* V₆FeRu [Cmmm]: r2SCAN interband ε2 (3 eV) 27, interband ε2 (5 eV) 11
* Zr2TiInN [P4/mmm]: r2SCAN interband ε2 (0.5 eV) 57, interband ε2 (0.75 eV) 48, interband ε2 (1 eV) 30, interband ε2 (1.25 eV) 21, interband ε2 (1.5 eV) 18, interband ε2 (2 eV) 21
* MoGa [P4/nmm]: r2SCAN interband ε2 (3 eV) 34, interband ε2 (5 eV) 14
* ThAl₂ [Fd-3m]: r2SCAN interband ε2 (3 eV) 19, interband ε2 (5 eV) 7.6